Calculations on Ta in place of Hf paired with N in place of O at the 180° domain wall on (010) in polar orthorhombic (Pca21) Hf0.5Zr0.5O2 (cation layers stacked alternately along c, same tetragonal pattern and aligned polar layers across the wall, defect (q = 0) on nonpolar parent sites (0, 0, 0) and (0.25, -0.25, 0.25), O site of coordination number 3, one defect for every 53 Å² of wall) with r²SCAN+rVV10 (remark: not checked against measurements) yield an absolute difference in defect energy between the two domains of 0.405 eV.
With PBEsol on r²SCAN+rVV10 geometries, we obtain for substitutional lanthanum at the Hf site in the 180° polarization domain wall lying on (010) in Pca2_1 HfO2 (with the tetragonal pattern kept and the polar layers in register, at -1% biaxial strain across the polar axis, charge -1, defect at (0, 0, 0) of the non-polar parent's cell, one defect per 53 Å² of wall) (remark: not checked against measurements; uncorrected for its images' field, which can attract the wall) an absolute difference in defect energy between the two domains of 0.000 eV.